With transition-state theory on optB88-vdW//r2SCAN+rVV10 (no better than guessing on published processes), we obtain for the initial uptake of SnCl4 with no inhibitor on Ge(100)-(2×1), with one H on each dimer atom versus amorphous SiO2 with 4.1 OH per nm² (precursor at 10 Pa) (remark: r2SCAN+rVV10 missed its lab check on sticking probabilities; first steps on ideal surfaces, not a film's selectivity; one patch of a glass that a learned potential made; the limits are for a further step that takes 1 s or no time; the slab has a lower form; this approach missed its lab check on selectivity; uptake on H-terminated Ge is rough; uptake on SiO2 may be too low) a lower limit of the log10 uptake rate ratio (H-terminated Ge/SiO₂) at 250 °C of -3.5, a lower limit of the log10 uptake rate ratio (H-terminated Ge/SiO₂) at 400 °C of -2.4, a log10 uptake rate ratio (H-terminated Ge/SiO₂, 250 °C, upper bound) of -1.9 and a log10 uptake rate ratio (H-terminated Ge/SiO₂, 400 °C, upper bound) of -1.3.